With DFT-HSE06, we obtain for monoclinic Mg4O11Zn7 (Cc, #9) a calculated Eg of 3.4 eV.
With DFT-r2SCAN, we obtain for TlZnRhSe3 (R3m) an atomic volume of 23 Å³ per atom.
Calculations on cubic GeRu9Sb8Zn6 (Fm-3m, #225) with r2SCAN+rVV10 yield a density of 9.32 g cm⁻³, an energy above the lowest-energy combination of other phases of -11 meV atom⁻¹, an E_coh of 4.28 eV per atom and a total DOS at the Fermi energy of 0.26 per eV per atom.
Calculations on rhombohedral Cs4F9NaO3SnW (11-20) (R3m, #160) with DFT-r2SCAN yield a γ_surf of 0.3 J m-2.